First-principles data

Q: What does DFT-PBEsol give for YbBiO4 (I41/amd)?
A: The softest optical mode frequency at q = 0 (negative if unstable) is -52.33 1/cm.

Task: estimate the DFT-PBEsol result for CsSrH3 (Pm-3m) (+1% uniaxial strain along [001]).
Answer: softest optical mode frequency at q = 0 (negative if unstable) 62.49 1/cm, average ε_∞ 3.435, zero-frequency electronic refractive index (directional average) 1.853 and signed birefringence (n_ε − n_ω) 0.002

Task: estimate the DFT-PBEsol result for WMoCo2 (P4/mmm).
Answer: softest optical mode frequency at q = 0 (negative if unstable) 126.4 1/cm

Q: What does MACE-MPA-0 (machine-learned potential) give for TaCoRu (#194)?
A: The softest optical mode frequency at q = 0 (negative if unstable) is 86.17 1/cm.

Task: estimate the DFT-PBEsol result for Fe3Al5 (#123).
Answer: softest optical mode frequency at q = 0 (negative if unstable) 133.9 1/cm

Task: estimate the DFT-PBEsol result for FeCo2B4 (#71).
Answer: softest optical mode frequency at q = 0 (negative if unstable) 120.1 1/cm

Q: What does SevenNet-l3i5 (machine-learned potential) give for CaGaPb (#194)?
A: The softest optical mode frequency at q = 0 (negative if unstable) is 23.91 1/cm.

Task: estimate the PBEsol+D3 result for ZnAs2Te (#160).
Answer: softest optical mode frequency at q = 0 (negative if unstable) 49.38 1/cm

Task: estimate the SevenNet-0 (machine-learned potential) result for Ca2HfBiO6 (#12).
Answer: softest optical mode frequency at q = 0 (negative if unstable) -61.10 1/cm

Q: What does SevenNet-0 (machine-learned potential) give for Cr3Cu (#65)?
A: The softest optical mode frequency at q = 0 (negative if unstable) is 62.03 1/cm.

Task: estimate the MACE-MPA-0 (machine-learned potential) result for AgCo3Al4 (#123).
Answer: softest optical mode frequency at q = 0 (negative if unstable) 62.67 1/cm

Q: What does DFT-HSE06 give for MnPtCoAl (#216)?
A: The softest optical mode frequency at q = 0 (negative if unstable) is 174.0 1/cm.

Q: What does SevenNet-l3i5 (machine-learned potential) give for CeNiHg (#189)?
A: The softest optical mode frequency at q = 0 (negative if unstable) is 57.52 1/cm.

Task: estimate the SevenNet-0 (machine-learned potential) result for La2MnPd3P4 (P-4m2) (remark: not the ground state).
Answer: softest optical mode frequency at q = 0 (negative if unstable) 46.13 1/cm

Task: estimate the DFT-r2SCAN result for V5MnFe4 (#123) (remark: doubtful).
Answer: softest optical mode frequency at q = 0 (negative if unstable) 83.75 1/cm

Task: estimate the DFT-PBEsol result for La2WO6 (Pmn21) (-1.5% biaxial strain in the (001) plane).
Answer: softest optical mode frequency at q = 0 (negative if unstable) 39.98 1/cm, average ε_∞ 4.743 and zero-frequency electronic refractive index (directional average) 2.178

Q: What does DFT-PBEsol give for BaTlO6I (#149)?
A: The softest optical mode frequency at q = 0 (negative if unstable) is 61.98 1/cm.

Q: What does MACE-MPA-0 (machine-learned potential) give for MgPdPtGe2 (I-4m2)?
A: The softest optical mode frequency at q = 0 (negative if unstable) is 28.21 1/cm.

Q: What does PET-OMAD-S (machine-learned potential) give for Au5Zn4Al (#123)?
A: The softest optical mode frequency at q = 0 (negative if unstable) is 34.15 1/cm.

Task: estimate the DFT-PBEsol result for Cr2Te3 (R-3).
Answer: softest optical mode frequency at q = 0 (negative if unstable) 83.10 1/cm

Q: What does PET-OMat-S (machine-learned potential) give for YCr3Ni2 (P6/mmm)?
A: The softest optical mode frequency at q = 0 (negative if unstable) is 81.20 1/cm.

Task: estimate the PET-OMat-S (machine-learned potential) result for Y4HfRh5 (P4/mmm).
Answer: softest optical mode frequency at q = 0 (negative if unstable) 37.52 1/cm

Q: What does SevenNet-l3i5 (machine-learned potential) give for Zr3VSi4C8 (#1)?
A: The softest optical mode frequency at q = 0 (negative if unstable) is 124.1 1/cm.

Task: estimate the rVV10 result for COS (#160) (at p = 2 GPa).
Answer: softest optical mode frequency at q = 0 (negative if unstable) 141.2 1/cm